Calculated properties

* L12 CrPd3 in Pm-3m, uniaxial [001] strain of -1.5%, laterally clamped: GGA-PBEsol total magnetic moment per atom 0.00 Bohr magnetons per atom
* CdGaAsS in R3m, (0001) in-plane biaxial strain of +1%: r2SCAN meta-GGA strain energy Es 1.719 meV per atom, mean in-plane normal stress in the tension-positive convention 1.274 GPa